First-principles data

optPBE-vdW gives Al2B2GaN5 [Imm2, #44] a softest optical mode frequency at q = 0 (negative if unstable) of 180.8 1/cm. DFT (PBEsol) predicts that Al4NAs3 [Pmm2] has a softest optical mode frequency at q = 0 (negative if unstable) of 77.90 1/cm.